DFT results

When an O vacancy with added H near the interface of amorphous ZrO2 on amorphous Al2O3 (5.4 Å into the amorphous ZrO2 from interface 1) is calculated with HISS (remark: one site in one model; the passivant doesn't stay bonded at the defect; includes a wider rearrangement of the stack; the same calculation in HSE06 missed its lab check), the transition level above valence band of amorphous ZrO2 (+3/+1) is 3.69 eV.